First-principles data

With r2SCAN+U and PBEsol+U, we obtain for Mo8O23 [No. 13] a wavenumber of the highest-lying longitudinal polar phonon of 1011 cm⁻¹.
Calculations on electrons in the conduction band of Cs2GeSe4 [No. 12] with r2SCAN + spin-orbit coupling yield a 600 K Seebeck coefficient when doped to 1e+18 carriers per cubic centimeter of -656 μV K⁻¹, a 600 K Seebeck coefficient when doped to 1e+19 carriers per cubic centimeter of -458 μV K⁻¹, a 600 K Seebeck coefficient when doped to 1e+20 carriers per cubic centimeter of -260 μV K⁻¹ and a 600 K Seebeck coefficient when doped to 1e+21 carriers per cubic centimeter of -68 μV K⁻¹.